{"compound": "amorphous SiO2 with 4.1 OH/nm²", "system": "reaction O-[C3H9Si]* + AlH3(NMe3) → O-AlH2(NMe3)* + [C3H9Si]H (AlH3(NMe3) = trihydrido(trimethylamine)aluminium) at a full inhibitor layer of (dimethylamino)trimethylsilane (bound by SiMe3(NMe2) + H* → SiC3H9* + C2H7N; 2.8 per nm²), less one molecule per cell,, 1.45 nm² periodic slab model", "method": "r2SCAN+rVV10", "remark": "not checked against measurements; from a constrained structure, not a true saddle; one patch of a glass that a learned potential made; the slab has a lower form", "transition-state energy relative to the separated reactants [eV]": 0.35, "Ea from the adsorbed state [eV]": 0.97}
{"compound": "clean Ru(0001) surface", "system": "reaction Ru(tmm)(CO)3 → C7H5O3Ru* + H* (by C-H scission; Ru(tmm)(CO)3 = tricarbonyl(trimethylenemethane)ruthenium) at a full inhibitor layer of hexafluoroacetylacetone (enol) (bound by Hhfac → C5HO2F6* + ½ H2; 2.5 per nm²), 1.57 nm² periodic slab model", "method": "optB88-vdW//r2SCAN+rVV10", "remark": "not checked against measurements; the inhibitors move aside, over an unknown barrier", "transition-state energy relative to the separated reactants [eV]": 1.04, "Ea from the adsorbed state [eV]": 1.63, "change in transition-state energy on inhibition, inhibited minus uninhibited, most favourable site on each surface [eV]": 3.77, "energy change of reaction from isolated reactants to adsorbed products [eV]": 0.49}
{"compound": "bare TiN(100)", "system": "reaction [C7H8N]* + MoO2Cl2 → Cl* + [C7H8N]MoO2Cl at a full inhibitor layer of p-toluidine (bound by toluidine → C7H8N* + ½ H2; 5.6 per nm²), less one molecule per cell,, 1.78 nm² cell", "method": "optB88-vdW//r2SCAN+rVV10", "remark": "not checked against measurements; from a constrained structure, not a true saddle; the top may be a constrained point on the way into the layer", "transition-state energy relative to the separated reactants [eV]": 1.39}
{"compound": "clean W(110) surface", "system": "reaction Ru(acac)3 → C15H20O6Ru* + H* (by C-H scission; Ru(acac)3 = tris(acetylacetonato)ruthenium), 1.48 nm² periodic slab model", "method": "optB88-vdW//r2SCAN+rVV10", "remark": "r2SCAN+rVV10 missed its lab check on barriers; a lower path may exist; crowded by its periodic images", "transition-state energy relative to the separated reactants [eV]": -4.85}